Computed values

At the DD-r2SCAN level, Be on Si's site next to N on C's site in 4H-SiC in P63mc (in its lowest form at each charge) (remark: not checked against measurements) shows a transition level above valence band (0/-1) of 0.71 eV, a pressure coefficient of the transition level's height above the valence band (0/-1) of -2 meV/GPa and a pressure coefficient of the transition level's depth below the conduction band (0/-1) of 5 meV/GPa.
According to r2SCAN+rVV10//rev-vdW-DF2, the reaction MoO2(acac)2* → MoO(acac)2* + O* on Mo(321) precovered with 5.4 CH3 per nm² (1.67 nm² cell, acac: acetylacetonate) (remark: the same calculation in rev-vdW-DF2 missed its lab check on clean surfaces' barriers; the layer rearranges into a higher form than its reference, and a lower one may exist; the barrier may be far too high, as the path may not begin at the reactant's lowest pose; the search may have missed a lower arrangement of the layer) has an activation barrier from the adsorbed reactant of 1.69 eV.
According to r2SCAN, an In atom (bonded to 6 O at 2.06 to 2.36 Å) in amorphous oxide of In and Ga in the atomic ratio 2:1 (melt-quench model no. 3, without defects) (remark: such values missed their lab check, which had only other elements; a learned potential made the glass) has a quadrupole coupling C_Q of ¹¹⁵In of 306 MHz and a field-gradient asymmetry η of 0.58.
At the r2SCAN+rVV10 level, the etch step *TiCl2 + HCl(g) → *TiCl2-Cl + H (on 1 O), where Cl is shared with Ti (HCl splitting its H-Cl bond) on Cl-terminated rutile TiO2(110) with terminal and bridging chlorine coverages of 2.6 and 2.6 nm⁻², respectively (site containing one Ti center with initial ligands O (1.83, 1.84, 1.96, 2.01 Å) and Cl (2.47, 2.50 Å), 1.15 nm² slab cell) (remark: includes the strain of a crowded layer; sensitive to the slab's thickness) shows a zero-point correction to the adsorption energy before reaction of 0.04 eV.
According to r2SCAN molecular dynamics, one impact of a neutral 25 eV Ar atom on (-111)-oriented hydroxylated monoclinic HfO2 with 2.3 terminal and 2.3 bridging OH per nm², after 3.1 per nm² of its OH were swapped for Cl (θ_i = 0°, aimed at a spot 0.1 Å from the highest-lying Hf atom, trajectory line 1.87 Å from O lying at the top and 0.10 Å from Hf lying 1.0 Å below the top, T = 0 K, depth counted down from the host's highest atom, negative above it) (remark: one trajectory, not a mean) has a distance from the projectile to its nearest atom (at 36.8 fs) of 1.73 Å, a distance from the projectile to its nearest atom (at 47 fs) of 2.64 Å, a distance from the projectile to its nearest atom (at 56 fs) of 2.92 Å, a distance from the projectile to its nearest atom (at 65 fs) of 3.27 Å and a distance from the projectile to its nearest atom (at 74 fs) of 3.70 Å.
According to r2SCAN on HSE06 geometries, the N_O-Zn_Sn complex in rutile tin(IV) oxide in #136 (charge +2, spin 1/2, about C1 symmetry, nucleus: Sn with 6 O at 1.99 to 2.26 Å, 3.17 Å from the atom with the most spin) has a net spin on the atom (in its Voronoi cell) of 0.012 electrons.
At the ωB97M-V/SMD//B3LYP-D4 level, the aqueous cleavage of the Ge-O bond of Ge(SiH3)3-OH (a cluster model of SiGe) by HCl (3 further explicit waters, etchant at 1 mol/L, its parts already together, associative path) (remark: this method missed its lab check) shows a Gibbs energy barrier at 25 °C (largest rise from the reactants or any minimum reached first) of 17.5 kJ/mol and a log10 of the Eyring rate per bond in s⁻¹ (25 °C, 1 mol/L of preassociated etchant) of 9.7.
At the ωB97M-V/SMD//B3LYP-D4 level, the breaking of the Si-P bond of Si(OH)3-PH2 by H2O in water, with Si(OH)3-PH2 as a cluster model of P-doped silicon (in neat water with 3 additional explicit waters, associative route) (remark: this method missed its lab check) shows a Gibbs energy barrier at 25 °C (largest rise from the reactants or any minimum reached first) of 86.9 kJ/mol and a log10 of the Eyring rate per bond in s⁻¹ (25 °C, in pure water) of -2.4.